Simulation summary

Q: What does the study of adsorption in BEEF-vdW (on RPBE's structures) give for a (104)-oriented surface of Cu2 Ir1 Zn1 (P4/nmm, No. 129) (slab: large)?
A: The spread of the adsorption energy of O over BEEF-vdW's ensemble is 0.29 eV, the spread of the adsorption energy of CO over BEEF-vdW's ensemble is 0.13 eV and the spread of the adsorption energy of O less that of CO over BEEF-vdW's ensemble is 0.35 eV.

Q: What does the study of adsorption in BEEF-vdW (on RPBE's structures) give for the (001) surface of TaNi2Pd (P21/m)?
A: The spread of the adsorption energy of O over BEEF-vdW's ensemble is 0.15 eV, the spread of the adsorption energy of C over BEEF-vdW's ensemble is 0.24 eV and the spread of the adsorption energy of C less that of O over BEEF-vdW's ensemble is 0.33 eV.

Q: What does the study of adsorption in BEEF-vdW (on RPBE's structures) give for a (101)-oriented surface of Ga1 Pt2 Si1 (Pmn2₁, No. 31) (slab: large)?
A: The spread of the adsorption energy of O over BEEF-vdW's ensemble is 0.19 eV, the spread of the adsorption energy of CO over BEEF-vdW's ensemble is 0.13 eV and the spread of the adsorption energy of O less that of CO over BEEF-vdW's ensemble is 0.27 eV.

Task: estimate the the study of adsorption in BEEF-vdW (on RPBE's structures) result for a (001)-oriented surface of Co1 Mn1 Pt2 (P2/m, No. 10) (slab: large).
Answer: spread of the adsorption energy of O over BEEF-vdW's ensemble 0.22 eV

Q: What does the study of adsorption in BEEF-vdW (on RPBE's structures) give for a (100)-oriented surface of γ-Nb₄N₃?
A: The spread of the adsorption energy of O over BEEF-vdW's ensemble is 0.38 eV.

Task: estimate the the study of adsorption in BEEF-vdW (on RPBE's structures) result for the (0001) surface of KTa8C4Se8 (P-3m1) (slab: large).
Answer: spread of the adsorption energy of O over BEEF-vdW's ensemble 0.13 eV

Q: What does the study of adsorption in BEEF-vdW (on RPBE's structures) give for the (100) surface of Ba2Ir3O10 (C2/m)?
A: The spread of the adsorption energy of O over BEEF-vdW's ensemble is 0.13 eV, the spread of the adsorption energy of OOH over BEEF-vdW's ensemble is 0.34 eV and the spread of the adsorption energy of O less that of OOH over BEEF-vdW's ensemble is 0.25 eV.

Q: What does the study of adsorption in BEEF-vdW (on RPBE's structures) give for a (100)-oriented surface of Ir3 O10 Sn2 (Cmmm, No. 65) (slab: large)?
A: The spread of the adsorption energy of O over BEEF-vdW's ensemble is 0.28 eV, the spread of the adsorption energy of OOH over BEEF-vdW's ensemble is 0.40 eV and the spread of the adsorption energy of O less that of OOH over BEEF-vdW's ensemble is 0.17 eV.

Task: estimate the the study of adsorption in BEEF-vdW (on RPBE's structures) result for a (010)-oriented surface of La2 Pb1 Sb2 Te3 (Cmcm, No. 63).
Answer: spread of the adsorption energy of O over BEEF-vdW's ensemble 0.43 eV

Task: estimate the the study of adsorption in BEEF-vdW (on RPBE's structures) result for a (10-10)-oriented surface of Ga1 Ir3 (P6₃/mmc, No. 194) (slab: large).
Answer: spread of the adsorption energy of O over BEEF-vdW's ensemble 0.20 eV, spread of the adsorption energy of CO over BEEF-vdW's ensemble 0.28 eV and spread of the adsorption energy of O less that of CO over BEEF-vdW's ensemble 0.39 eV

Q: What does the study of adsorption in BEEF-vdW (on RPBE's structures) give for a (100)-oriented surface of Ge2 Ir3 O10 (Cmmm, No. 65) (slab: large)?
A: The spread of the adsorption energy of O over BEEF-vdW's ensemble is 0.27 eV, the spread of the adsorption energy of OOH over BEEF-vdW's ensemble is 0.31 eV and the spread of the adsorption energy of O less that of OOH over BEEF-vdW's ensemble is 0.19 eV.

Task: estimate the the study of adsorption in BEEF-vdW (on RPBE's structures) result for a (10-11)-oriented surface of B1 Pd6 Y2 (R-3m, No. 166) (slab: large).
Answer: spread of the adsorption energy of O over BEEF-vdW's ensemble 0.21 eV

Task: estimate the the study of adsorption in BEEF-vdW (on RPBE's structures) result for the (0001) surface of Hf2Zr2Tl2C3 (P-3m1) (slab: large).
Answer: spread of the adsorption energy of O over BEEF-vdW's ensemble 0.26 eV

Task: estimate the the study of adsorption in BEEF-vdW (on RPBE's structures) result for a (0001)-oriented surface of B7 Hf1 Hg1 Sc3 (P-31m, No. 162) (slab: large).
Answer: spread of the adsorption energy of O over BEEF-vdW's ensemble 0.25 eV

Task: estimate the the study of adsorption in BEEF-vdW (on RPBE's structures) result for the (100) surface of Sc2AsP (Fd-3m).
Answer: spread of the adsorption energy of O over BEEF-vdW's ensemble 0.25 eV

Task: estimate the the study of adsorption in BEEF-vdW (on RPBE's structures) result for a (0001)-oriented surface of Co1 Ni2 (P6₃/mmc, No. 194) (slab: large).
Answer: spread of the adsorption energy of O over BEEF-vdW's ensemble 0.19 eV

Task: estimate the the study of adsorption in BEEF-vdW (on RPBE's structures) result for a (031)-oriented surface of Mg1 Pt3 Sn5 (Imm2, No. 44) (slab: large).
Answer: spread of the adsorption energy of O over BEEF-vdW's ensemble 0.57 eV, spread of the adsorption energy of CO over BEEF-vdW's ensemble 0.16 eV and spread of the adsorption energy of O less that of CO over BEEF-vdW's ensemble 0.70 eV

Q: What does the study of adsorption in BEEF-vdW (on RPBE's structures) give for a (0001)-oriented surface of Hf2 Hg2 N3 Zr2 (P-3m1, No. 164) (slab: large)?
A: The spread of the adsorption energy of O over BEEF-vdW's ensemble is 0.22 eV.